Calculated properties

We ran PBEsol ΔSCF on r2SCAN+rVV10 geometries on a surface Co atom (bonded to 9 Co, and to Al of the adsorbate; 0.2 Å above the adsorbate-free surface's top heavy atom; one of 2 alike) beside the adsorbed product of the step AlHMe2 → AlMe2* + H* on clean Co(0001) (coverage 1.19 × 10¹⁴ cm⁻²) (remark: its lab check passed, but had no case like this; its calibration, in a metal, may not carry over; the product may have lower forms; about the mean of a spin-split line) and found that its Co 2p3/2 binding energy (referenced to the Fermi level, calibrated to one measured line) is 778.21 eV.

When a Co atom (in C2CoNO3; bonded to N and 2 C, and to O of the surface) of the adsorbed product of the step Co(CO)3(NO) → Co(CO)2(NO)* + CO on hydroxylated ($\bar{1}$11) face of monoclinic-phase HfO$_2$ bearing 2.3 terminal and 2.3 bridging OH groups per square nanometer (coverage 0.76 × 10¹⁴ cm⁻²) is calculated with PBEsol ΔSCF on r2SCAN+rVV10 geometries (remark: its lab check passed, but had no case like this; its calibration, in a metal, may not carry over; the product may have lower forms; less sure, as electrons probably drifted into a level that the hole pulls down; less sure for a transition metal in a compound), the Co 2p3/2 binding energy (referenced to the vacuum level of the adsorbate-free surface, calibrated to one measured line) is 785.70 eV.